When Al4Fe8U in I4/mmm is calculated with DFT-r2SCAN, the n(Al 3p) per atom summed over filled states is 2.4 and the centre of gravity of the occupied Al 3p states with respect to the Fermi energy is -3.65 eV.